First-principles data

| compound | symmetry | method | result |
|---|---|---|---|
| Al1 In1 S4 Sr1 | Cmcm | r2SCAN+rVV10 shifted to the HSE06 gap | static refractive index n(0) 2.13; optical dielectric constant 4.54; n at 589 nm 2.22; double refraction at long wavelengths 0.103; Δn(589 nm) 0.121; direct absorption edge (α = 1 μm⁻¹) 3.16 eV |
| Br1 F3 Fr1 Sb1 | P1̄ | r2SCAN shifted to the HSE06 gap | static refractive index n(0) 1.75; optical dielectric constant 3.05; n at 589 nm 1.79; double refraction at long wavelengths 0.150; Δn(589 nm) 0.175; Abbe number (ν_d) 26 |